First-principles data

According to DFT (PBEsol), orthorhombic ordered Hf0.5Ti0.5Si in Cmmm has an electronic DOS in a window of about ±0.2 eV centered on the Fermi energy of 0.485 states/eV per atom.
At the MACE-MPA-0 (machine-learned potential) level, rutile stannic oxide (+3% biaxial strain in the (001) plane, other dimensions held) shows a min. optical phonon freq. at Γ (imag. as negative) of 133.7 cm^-1.
At the r2SCAN+D4 level, trigonal ZnMg2O3 in P-3m1 shows an atomic volume of 9.4 Å3/atom.
At the PET-OMAD-S+D3(BJ) (machine-learned potential) level, trigonal Cd2AsCl in P3m1 (+1.2% biaxial strain in the (0001) plane) (remark: doubtful: it relaxed to a cell whose proportions differ from the given one's by over 8%) shows an atomic volume of 27.2 Å3/atom.
At the rSCAN level, monoclinic ordered InP0.75As0.25 in Cm (+0.5% biaxial strain in the (001) plane) shows an electron effective mass m* of 0.06 m0.
According to DFT (PBE), trigonal GaIn2AsSb2 in P3m1 (at 1.5 GPa) has a min. optical phonon freq. at Γ (imag. as negative) of 32.56 cm^-1.
At the DFT-LDA level, trigonal ZrSiCSn in P3m1 shows a density of states at the Fermi level of 0.541 states/eV per atom.
At the DFT (PBEsol) level, cubic Ru2SrBaO6 in Fm-3m shows a heat of formation of -1.83 eV atom⁻¹.
At the DFT (PBE) level, monoclinic Re2N3F3 in C2 shows a calculated band gap of 0.00 eV.
At the PBE+D3(BJ) level, rhombohedral Ga2Zn3O6 in R3m (-1% biaxial strain in the (0001) plane) shows a calculated minimum vertical band gap of 0.893 eV.
According to PW91, L12 MnNi3 in Pm-3m has a magnetic moment per atom of 1.26 Bohr magnetons per atom. As measured, it has a saturation moment per atom of 1.1 μB (Cu3Au type, 0 K, ordered state).
According to PET-OMat-S (machine-learned potential), hexagonal AgK5S3 in P-62m has a heat of formation of -0.82 eV atom⁻¹.